DFT results

a-InGaZnO₄ with interstitial H, Δμ = 0 relative to ½H₂, EF = CBM, sample 7 with 168 atoms | HSE06 (remark: a learned potential made the glass; the activation energy is too high, to judge by measurements) | combined formation (lowest) and long-range migration energy, E_f + Eb, in the +1 charge state 0.12 eV